Simulation summary

crystal & symmetry & system & theory & remark & result \\
\hline
HfO$_{2}$/SiO$_{2}$ on (001) Si$_{0.75}$Ge$_{0.25}$ coherently strained to silicon & - & O atom (bonded to 2 Si at 1.61 to 1.64 Å with an angle of 141°; 4.1 Å from the defect's centre; 0.8 Å into the amorphous SiO2 from the Si0.75Ge0.25/SiO2 interface at the channel's lower face) at a Si dangling bond (backed by two Ge and one Si) with added Cl (charge 0; 0.1 Å into the Si0.75Ge0.25 from the Si0.75Ge0.25/SiO2 interface at the channel's lower face) in a stack & PBEsol ΔSCF on HSE06 geometries & atoms' shifts narrowly missed their lab check; one small model of the interface; the alloy is an ordered stand-in & O 1s XPS peak shift on the binding-energy scale, measured from the mean position inside the defect-free amorphous SiO$_{2}$ covering the top of the channel -0.63 eV; initial-state term of the O 1s binding-energy shift relative to the average line in the amorphous SiO$_{2}$ on the channel's top face without the defect -0.01 eV; final-state effect on the O 1s core-level shift relative to the mean O 1s line of pristine amorphous SiO$_{2}$ on the channel's upper face -0.62 eV \\
reaction 5 Ti(CH3)2Cp2(g) + 13 SiH4(g) → Ti5Si3(s) + 10 cyclo[CH(SiH3)CHCHCHCH](g) + 5 C2H4(g) + 16 H2(g) & - & - & r²SCAN+rVV10//rev-vdW-DF2 & this method missed its lab check, putting depositions too far uphill & ΔE$_{el}$ for the reaction 9.83 eV; Gibbs free energy change at 200 °C for gaseous reactants and products each at 1 bar -0.01 eV; Gibbs free energy change at 300 °C for gaseous reactants and products each at 1 bar -1.79 eV; Gibbs free energy change at 400 °C for gaseous reactants and products each at 1 bar -3.60 eV \\
CrF$_{3}$(01-12) slab at its fivefold-coordinated site & - & reaction Cr* + 3 F* + 3 CH4(g) → Cr vacancy + Cr(CH3)3(g) + 3 HF(g) at a top Cr atom (originally bonded to 5 F), 1.27 nm² cell & rev-vdW-DF2//r²SCAN+rVV10 & r2SCAN+rVV10 missed its lab check on which materials etch; includes a rearrangement of the surface; its electronic state is in doubt & overall reaction energy per atom removed 9.74 eV \\
zinc-blende AlAs & F-43m & Sc on Al's site, charge 0, atom: As with 3 Al at 2.44 to 2.45 Å and 1 Sc at 2.60 Å, 2.6 Å from the defect & r²SCAN ΔSCF & such values missed their lab check; one k-point can split like atoms by about 0.3 eV & E$_{B}$(As 3d) − E$_{B}$(As 3d, perfect crystal) -0.23 eV; initial-state As 3d binding-energy shift with respect to the pristine crystal -0.25 eV; final-state term of the As 3d CLS (referenced to the defect-free bulk) 0.02 eV \\
diffusion of the pair of substitutional Cl and a vacancy on Ti sites along the (011) twin boundary in C54 TiSi2 & - & with a the shortest axis and c the longest & PBEsol & not checked against measurements; the defect's lowest form includes an antisite, and might come apart; a path might leave an antisite behind & barrier height for diffusive migration along [100] 3.76 eV; lowest activation energy for migration along the boundary minus that in the bulk -0.72 eV; migration barrier in the easiest direction minus the bulk's, plus the segregation energy -1.48 eV \\
Zn$_{2}$SiO$_{4}$ in non-crystalline form & - & reaction Zn-O + H2 → Zn-H + H-O of one molecule with one Zn-O bond, at one 3.36 Å bond picked for a low transition state, with the attacked Zn bonded to 3 O, and the leaving O to 1 Si and 2 Zn at angles of 65°, 113° and 139° to the bond & r²SCAN+rVV10 & a learned potential made the glass; other bonds change too; reducing the cations instead may be far more favourable; the attacked bond doesn't fully break; a higher saddle may lie on the way; counted from a lower form of the glass & zero-point vibrational energy (ZPVE) correction to the saddle-point energy relative to the free molecule and the gas-free glass 0.09 eV \\
amorphous In2O3 & - & O atom (bonded to 3 In; 3.83 Å from the defect) at interstitial H (charge -1; as H on metal; nearest metals In at 1.9 Å, In at 2.0 Å, In at 2.9 Å, In at 3.3 Å and In at 3.4 Å) & r2SCAN & such values missed their lab check; a learned potential made the glass; the structure isn't a minimum in HSE06; usually not the lowest form at this charge & NQCC C_Q for ¹⁷O 3.50 MHz; quadrupole asymmetry parameter η 0.26 \\
Fe on Ga's site near the interface of amorphous Al2O3 on amorphous InGaZnO4 & - & 0.4 Å into the amorphous InGaZnO4 from interface 2, at a site bonded to 5 O & r2SCAN & one site in one model; shallow levels aren't counted & energetically favored charge state with the Fermi level at the top of the valence band of amorphous InGaZnO$_{4}$ 1 e; q at E$_{F}$ = E$_{CBM}$ of amorphous InGaZnO$_{4}$ 0.00 e \\
In-Ga-O in the amorphous phase (In:Ga at. ratio 2:1) & - & O atom (neighbours Ga at 2.00 Å (which has 5 O), In at 2.08 Å (6 O), Ga at 2.14 Å (6 O), In at 2.19 Å (6 O)), defect-free, quenched sample 2, 1 eV broadening, energy scale calibrated to ZnO's measured peak & r²SCAN with a full core hole & not checked against measurements; a learned potential made the glass & O K-edge XANES peak height (absolute cross section, peak 1 of 2) 1.12 Mb; peak absorption cross section at the oxygen K edge (2nd peak out of 2) 0.64 Mb \\
C-type scandia & - & Ni$_{i}$ & DD-RSH-CAM & a lower state may be missing; a further charge may be stable; a charge may not be stable; the carriers may be the host's own; this method missed its lab check & highest stable charge q 4 e \\
gas-phase dissociative electron attachment e⁻ + Al(OH)(Me-amd)2 → Al(Me-amd)2⁻ (rearranged) + OH & - & Me-amd: N,N'-dimethylacetamidinato & PBE0-D3(BJ)//ωB97X-D3(BJ) & not checked against measurements & thermodynamic threshold energy at 0 K 5.24 eV \\
beta-Ga2O3 & C2/m & Li on Ga's site next to Si on Ga's site, charge 0, spin 1/2, on the Ga site with 4 O at a mean 1.84 Å and the Ga site with 4 O at a mean 1.84 Å, about C1 symmetry, nucleus: Si with 4 O at 1.60 to 1.67 Å, part of the defect, 4.64 Å from the atom with the most spin & HSE06 & the isotropic part lacks core polarization & ²⁹Si a$_{iso}$ 0.08 MHz; anisotropic ²⁹Si hyperfine constant b (A∥ = a + 2b) -0.13 MHz \\
gaseous CF2BrCF2Br & - & name: 1,2-dibromotetrafluoroethane & G0W0@ωB97X-D3(BJ)//ωB97X-D3(BJ) & not checked against measurements & binding energy of occupied level 21, counted from the highest, with levels of like energy grouped 38.8 eV; binding energy of occupied level 22, counted from the highest, with levels of like energy grouped 40.7 eV \\
In-Ga-O in the amorphous phase (In:Ga at. ratio 1:1) & - & O atom (bonded to 3 Ga; 2.74 Å from the defect) at interstitial H (charge -1; as H on metal; nearest metals Ga at 1.5 Å, Ga at 2.6 Å, Ga at 2.9 Å, In at 2.9 Å and Ga at 3.0 Å) & HSE06 on r²SCAN geometries & such values missed their lab check; a learned potential made the glass; usually not the lowest form at this charge; includes a lasting rearrangement of the glass & NQCC C_Q for ¹⁷O 4.66 MHz \\
Ru(chd)(CO)3 adsorbed on Ru(10-15) precovered with 5.9 CO per nm² & - & 1.69 nm² cell, chd: 1,3-cyclohexadiene & rev-vdW-DF2 & - & net QTAIM charge on the adsorbate -0.92 e; work function shift upon adsorption -0.76 eV; ω$_{max}$ of the adsorbate (harmonic) 3123 cm-1 \\
Zn2SnO4 (P4122) with Si on 3.12% of the Zn sites (7.7×10²⁰ cm⁻³) & - & periodic array of neutral dopants, site beside 4 O, at the undoped r2SCAN lattice, site symmetry 2, no spin-orbit coupling & LAK on r²SCAN geometries & the same calculation in HSE06 missed its lab check; another form is close in energy, and other methods may prefer it & optical effective mass along the c axis (undoped host, rigid bands, same electron concentration) 0.460 mₑ; optical effective mass perpendicular to the c axis (undoped host, rigid bands, same electron concentration) 0.470 mₑ \\